{"formula": "CdGa2GeN4", "sg": "I-4", "case": "point defect Hg_Cd, biaxial ε∥ = +1.5% on (001), doping level 1/4", "xc": "GGA-PBEsol", "calculated widest DOS gap near the Fermi level EF [eV]": 0.701, "calculated highest occupied to lowest unoccupied eigenvalue gap [eV]": 0.701}